Computed values

[PET-OMAD-S (machine-learned potential)] MgZn2-type KNa₂: G_VRH = 1.64 GPa, isotropic Young's modulus in the Voigt–Reuss–Hill (VRH) scheme = 4.51 GPa, elastic modulus C11 = 8.63 GPa, elastic modulus C12 = 5.24 GPa, elastic modulus C13 = 4.76 GPa, elastic modulus C33 = 8.67 GPa